Simulation summary

When the Zr$_2$TiCu(110) surface (space group P4/mmm) (thickness t = 4.3 Å) is calculated with DFT-PBEsol, the surface energy is 1.7 J/m².